Simulation summary

1. the Σ3 (22-1)/(001)[1-10] asymmetric tilt grain boundary in diamond-cubic Ge: r2SCAN shortest Ge-Ge distance 2.41 Å